Compound; Space group; Case; Theory; Remark; Result
Hf4N3O; #65; -; HSE03+SOC; -; calculated band gap 0.00 eV
Zn4STe3; #160; -; r2SCAN; -; ΔHf -0.62 eV atom⁻¹
BaSr3Pd; #107; -; r²SCAN+D3(BJ)-ATM; -; D(E) averaged from about 0.2 eV below to about 0.2 eV above EF 0.657 states/eV per atom
Nb2VB4; Immm; -; PET-OMAD-S (machine-learned potential); without LO-TO splitting; highest optical phonon frequency at Γ 904 cm^-1
Zr2TaNbGe2; P-4m2; -; r2SCAN; -; bulk resistivity × MFP, c direction 30.72 10⁻¹⁶ Ω m²
Zr3Ir6FeCo2; #12; -; vdW-DF-cx; "not the ground state; doubtful: it includes the strain energy of another functional's geometry"; mixing enthalpy with respect to P4/mmm ZrIr2Co and P4/mmm ZrIr2Fe -1.535 meV per atom
MnZnCl2; #12; in the MnHgCl2 lattice; HISS; -; max. atomic spin moment ms 4.650 μB
Mg2GaBiO6; R3; -1.5% biaxial strain in the (10-10) plane; PBEsol0; -; calculated band gap 3.81 eV